AgAu₂Pd₉ (P4/mmm), substitutional cobalt on the gold site (Co_Au), 1 in 4
functional: r2SCAN
remark: doubtful
net spin moment of the cell: 5.621 μB

SnCdAg₂S₂Se₂ (C2)
functional: LAK
calculated widest gap near the Fermi level: 0.737 eV
calculated gap between filled and empty levels: 0.737 eV

Ni₄PtCo₂ (Imm2)
functional: EAM (force field)
remark: without LO-TO splitting
highest zone-center phonon: 303 cm⁻¹

AgPd₂Se₄ (Fd3̄m), neutral silver on the palladium site (Ag_Pd), 56-atom cell, from the pure elements
functional: HSE06
remark: doubtful: it includes the strain energy of another functional's geometry
formation energy: 1.2 eV

SrBa₂O₃ (Fddd)
functional: PBEsol
calculated widest gap near the Fermi level: 2.159 eV
calculated gap between filled and empty levels: 2.159 eV

LiLa2MoO6 (P21/c), neutral O vacancy (site 3 of 3), 40-atom cell
functional: HSE06
calculated widest gap near the Fermi level: 2.038 eV
calculated gap between filled and empty levels: 1.565 eV
net spin moment of the cell: 6 μB

ThCrS3 (Pnma), (001) surface, 8.8 Å film
functional: PBEsol
remark: not the ground state
work function: 4.2 eV

W₅Nb₂Ta₃ (P2/m), neutral tungsten on the tantalum site (W_Ta) (next to 1 Nb, 3 Ta and 4 W), 40-atom cell, from the pure elements
functional: r2SCAN+SOC
remark: doubtful: it includes the strain energy of another functional's geometry
formation energy: -0.2 eV